Calculated properties

r2SCAN meta-GGA gives Ag6ZnGa (P-1) a width of the energy range where the principal components of Re ε differ in sign of 0.00 eV and a mean ε2 over 800–2500 nm (interband only, no Drude term) of 40. r2SCAN+rVV10 gives Cs2RbYBr6 (P21/c) a conduction-band density-of-states effective mass of 3.6 m_e, an effective density of states in the conduction band at room temperature of 1.7e+20 per cm³, an energy distance from the lowest conduction band to the next of 0.00 eV, a hole effective mass mp* of 17 m_e, a hole DOS effective mass of 15 m_e and a valence-band effective DOS at room temperature of 1.5e+21 per cm³.